compound; space group; method; remark; result
In2B2N3As; R3m; HSE06 hybrid DFT; -; calculated band gap 0.00 eV
HfZrPtS6; P3m1; rev-vdW-DF2; -; calculated smallest direct gap 1.165 eV
HfTi4MoSi4; P4/m; PBEsol+DMFT; -; "largest lasting moment of a d shell in the paramagnet 0.072 μB; largest instantaneous moment of a d shell 1.755 μB; mass enhancement of the quasiparticles 1.109"
Hg2Cd2S3Te; Cm; TM; doubtful: it includes the strain energy of another functional's geometry; energy of formation -0.28 eV/atom